Computed values

Compound; System; Method; Remark; Result
F/Si(100)-(2×1) with F-Si-Si-F dimers; "etch step (*Si)2(*SiF)SiF + HF(g) → (*Si)2SiF2 + *SiHF (HF breaking the Si-Si dimer bond; biaxially strained by -2%), 1.14 nm² cell"; r2SCAN+rVV10; its k-points omit Γ, so the gap may be too wide; "calculated electronic band gap of the thin slab prior to the step, with surface states included 1.41 eV; calculated thin-slab band gap including surface states at the transition state 1.38 eV; calculated gap between the highest occupied and lowest unoccupied levels of the thin slab with adsorbed products, including surface states 1.38 eV"
amorphous SiO2 with 4.1 Si-CH3 per nm²; etch step (*O)3Si(CH3) + HF(g) + NH3(g) → (*O)3SiF + CH4(g) + NH3(g) (HF replacing CH3, with NH3 as the proton's relay), at the Si that starts bonded to O at 1.62, O at 1.64, O at 1.67 and C at 1.85 Å, whose 1.85 Å bond breaks, 1.45 nm² cell; HSE06-D3(BJ)//r2SCAN+rVV10; "one patch of a glass that a learned potential made; one site of one small amorphous model"; "calculated electronic band gap of the thin slab prior to the step, with surface states included 6.96 eV; pre-reaction highest occupied energy level of the slab with respect to vacuum -7.94 eV; lowest unoccupied level of the slab relative to the vacuum level before reaction -0.98 eV; calculated thin-slab band gap including surface states at the transition state 6.07 eV"